DFT-PBE predicts that ordered Cs0.5Rb0.5 (space group P4/mmm) has an a-axis lattice constant of 5.302 angstrom, a lattice constant c of 7.337 angstrom, a calculated density of 1.758 g/cm3, an avg. NN distance r_NN of 5.245 angstrom and a minimum atomic pair distance r_min of 5.245 angstrom.
DFT-PBEsol gives NiPtFeMn (space group P4mm) an a-axis lattice constant of 2.684 angstrom and a lattice constant c of 6.988 angstrom.
Measurements on GeO2 (P3121) find a = 4.972, c = 5.648 Å (quartz type) and a density of 4.23 g/cm³ (hexagonal, 298 K). DFT-PBEsol predicts that α-quartz GeO2 (space group P3121) has an a-axis lattice constant of 4.988 angstrom, a lattice constant c of 5.691 angstrom, a calculated density of 4.251 g/cm3, an avg. NN distance r_NN of 1.752 angstrom and an average distance d_avg from Ge to the 4 nearest atoms of 1.755 angstrom.
DFT-PBE predicts that AlRhRu (space group I4mm) has an a-axis lattice constant of 2.885 angstrom and a lattice constant c of 9.937 angstrom.
DFT-PBEsol gives NbTa5 (space group P2/m) an a-axis lattice constant of 2.835 angstrom, a b-axis length of 4.641 angstrom, a lattice constant c of 8.046 angstrom, a calculated density of 15.65 g/cm3, an avg. NN distance r_NN of 2.831 angstrom and a lattice parameter β (conventional cell) of 90.04 deg.
DFT (LDA) predicts that CsKO (space group F-43m) has an a-axis lattice constant of 6.566 angstrom, a calculated density of 4.412 g/cm3, an avg. NN distance r_NN of 2.843 angstrom and a minimum atomic pair distance r_min of 2.843 angstrom.
DFT-PBEsol predicts that Pt6ZnAl (space group P4/mmm) has an a-axis lattice constant of 3.879 angstrom, a lattice constant c of 7.725 angstrom, a calculated density of 18.04 g/cm3, an avg. NN distance r_NN of 2.729 angstrom and an average distance d_avg from Pt to the 12 nearest atoms of 2.739 angstrom.
rev-vdW-DF2 predicts that SbSeI (space group P21/c) has an a-axis lattice constant of 4.144 angstrom, a b-axis length of 10.51 angstrom and a lattice constant c of 8.727 angstrom.